C$_{10}$H$_4$Cl$_2$N$_4$S$_4$ [P2$_1$/c] | r2SCAN+rVV10 | mean Bader charge (C) 0.39 e | mean Bader charge (H) 0.07 e | mean Bader charge (N) -1.34 e | mean Bader charge (S) 0.38 e | mean Bader charge (Cl) -0.17 e
V-W-Mo compound VW$_2$Mo [F-43m] | DFT (r2SCAN) | mean Bader charge (V) 0.85 e | mean Bader charge (W) -0.38 e | mean Bader charge (Mo) -0.09 e
PrPm$_5$N$_6$ (praseodymium promethium nitride) [C2/m] | DFT (r2SCAN) | mean Bader charge (Pr) 1.84 e | mean Bader charge (Pm) 1.85 e | mean Bader charge (N) -1.85 e
Cs$_2$KUSe$_4$ (cesium potassium uranium selenide) [P2/m] | r2SCAN+rVV10 | mean Bader charge (Cs) 0.78 e | mean Bader charge (K) 0.79 e | mean Bader charge (U) 2.02 e | mean Bader charge (Se) -1.09 e
Na$_2$YCO$_3$F$_3$ [Pbca] | DFT (r2SCAN) | mean Bader charge (Na) 0.90 e | mean Bader charge (Y) 2.37 e | mean Bader charge (C) 2.37 e | mean Bader charge (O) -1.34 e | mean Bader charge (F) -0.84 e
Pd4Pt5Zn2 [C2/m] | DFT (r2SCAN) | mean Bader charge (Pd) -0.02 e | mean Bader charge (Pt) -0.24 e | mean Bader charge (Zn) 0.64 e
Ni-Ir-Pd-Al compound Ni$_2$IrPdAl$_4$ [R-3m] | DFT (r2SCAN) | mean Bader charge (Ni) -1.05 e | mean Bader charge (Ir) -3.54 e | mean Bader charge (Pd) -2.38 e | mean Bader charge (Al) 2.00 e
Ra(BF4)Cl [Pmn21] | DFT (r2SCAN) | mean Bader charge (Ra) 1.75 e | mean Bader charge (B) 2.52 e | mean Bader charge (Cl) -0.81 e | mean Bader charge (F) -0.87 e
C5H12MnN2O9 [P-1] | r2SCAN+U+rVV10 | mean Bader charge (N) -0.79 e | mean Bader charge (H) 0.59 e | mean Bader charge (Mn) 1.61 e | mean Bader charge (C) 0.88 e | mean Bader charge (O) -1.28 e
Rb₂MoO₂S₂ [C2/c] | r2SCAN+rVV10 | mean Bader charge (Rb) 0.86 e | mean Bader charge (Mo) 2.20 e | mean Bader charge (O) -1.03 e | mean Bader charge (S) -0.93 e
Sm-Rh compound SmRh [Pm-3m] | DFT (r2SCAN) | mean Bader charge (Sm) 1.42 e | mean Bader charge (Rh) -1.42 e
CsPdTe (cesium palladium telluride) [C2/m] | r2SCAN+rVV10 | mean Bader charge (Cs) 0.75 e | mean Bader charge (Pd) -0.27 e | mean Bader charge (Te) -0.48 e
C14H18N12NiO8 [P-1] | r2SCAN+rVV10 | mean Bader charge (Ni) 1.34 e | mean Bader charge (C) 0.77 e | mean Bader charge (O) -1.26 e | mean Bader charge (N) -0.70 e | mean Bader charge (H) 0.35 e
MoNiPd4 [P2/m] | DFT (r2SCAN) | mean Bader charge (Mo) 0.81 e | mean Bader charge (Ni) 0.00 e | mean Bader charge (Pd) -0.20 e
BaAu2In2 [I4/mmm] | DFT (r2SCAN) | mean Bader charge (Ba) 1.35 e | mean Bader charge (Au) -1.02 e | mean Bader charge (In) 0.35 e
CeLiOTe [P4/nmm] | DFT (r2SCAN) | mean Bader charge (Li) 0.87 e | mean Bader charge (Ce) 2.01 e | mean Bader charge (O) -1.34 e | mean Bader charge (Te) -1.53 e
Tl$_2$HfO$_3$ (thallium hafnium oxide) [P2$_1$/m] | r2SCAN+rVV10 | mean Bader charge (Tl) 0.67 e | mean Bader charge (Hf) 2.66 e | mean Bader charge (O) -1.33 e
BaLaMnH6 [F-43m] | DFT (r2SCAN) | mean Bader charge (Ba) 1.34 e | mean Bader charge (La) 1.80 e | mean Bader charge (Mn) 0.47 e | mean Bader charge (H) -0.60 e
NaAgF$_5$ (sodium silver fluoride) [C2/c] | DFT (r2SCAN) | mean Bader charge (Na) 0.93 e | mean Bader charge (Ag) 1.84 e | mean Bader charge (F) -0.55 e
Ba2LaF8 [I4/mmm] | DFT (r2SCAN) | mean Bader charge (Ba) 1.74 e | mean Bader charge (La) 2.39 e | mean Bader charge (F) -0.73 e
SrTa$_2$N$_4$ (strontium tantalum nitride) [Cmcm] | DFT (r2SCAN) | mean Bader charge (Sr) 1.49 e | mean Bader charge (Ta) 2.59 e | mean Bader charge (N) -1.67 e
Ti-Fe-In compound Ti$_5$Fe$_4$In [P4/mmm] | DFT (r2SCAN) | mean Bader charge (Ti) 1.16 e | mean Bader charge (Fe) -1.25 e | mean Bader charge (In) -0.82 e
Y-Au-Zn compound Y$_3$Au$_4$Zn$_4$ [Immm] | DFT (r2SCAN) | mean Bader charge (Y) 1.79 e | mean Bader charge (Au) -1.38 e | mean Bader charge (Zn) 0.03 e
LiPbAuSe$_2$ (lithium lead gold selenide) [P2/c] | r2SCAN+rVV10 | mean Bader charge (Li) 0.90 e | mean Bader charge (Pb) 0.97 e | mean Bader charge (Au) -0.25 e | mean Bader charge (Se) -0.81 e
C$_{14}$H$_{14}$Br$_2$N$_4$Pb [P2/c] | r2SCAN+rVV10 | mean Bader charge (Pb) 1.23 e | mean Bader charge (C) 0.24 e | mean Bader charge (N) -1.07 e | mean Bader charge (H) 0.07 e | mean Bader charge (Br) -0.65 e
Cu$_2$VO$_5$ (copper vanadium oxide) [Pnnm] | DFT (r2SCAN) | mean Bader charge (Cu) 1.34 e | mean Bader charge (V) 2.25 e | mean Bader charge (O) -0.99 e
trigonal indium(III) sulfide | r2SCAN+rVV10 | mean Bader charge (In) 1.41 e | mean Bader charge (S) -0.94 e
K$_2$HgSe (potassium mercury selenide) [Fm-3m] | r2SCAN+rVV10 | mean Bader charge (K) 0.77 e | mean Bader charge (Hg) -0.20 e | mean Bader charge (Se) -1.35 e
K$_3$TlIn$_2$Br$_6$ (potassium thallium indium bromide) [C2/m] | r2SCAN+rVV10 | mean Bader charge (K) 0.83 e | mean Bader charge (Tl) 0.67 e | mean Bader charge (In) 0.72 e | mean Bader charge (Br) -0.77 e
La3Cd2Sb3O14 [R-3m] | DFT (r2SCAN) | mean Bader charge (La) 2.20 e | mean Bader charge (Cd) 1.35 e | mean Bader charge (Sb) 3.07 e | mean Bader charge (O) -1.32 e
Mg3IrGa [Pmmn] | DFT (r2SCAN) | mean Bader charge (Mg) 1.52 e | mean Bader charge (Ir) -3.17 e | mean Bader charge (Ga) -1.38 e
Tl2CuI2F2 [P-1] | r2SCAN+U+rVV10 | mean Bader charge (Tl) 0.75 e | mean Bader charge (Cu) 1.02 e | mean Bader charge (I) -0.49 e | mean Bader charge (F) -0.77 e